Computed values

[r2SCAN+rVV10] clean β2(2×4) reconstruction of GaAs(001), reaction H2S(g) → SH* + H* (dissociative adsorption; SH goes to the Ga atom and H to the As atom) at a threefold atom at the trench's edge and the dimer atom that it bears (bare Ga and bare As), in-plane supercell area 2.55 nm²: R(S-Ga) in the transition-state geometry, new bond = 2.40 Å, R(H-As) in the transition-state geometry, new bond = 1.77 Å, TS bond length of the S–H bond that is cleaved = 1.77 Å, lower bound on the imaginary frequency of the transition state = 828 cm⁻¹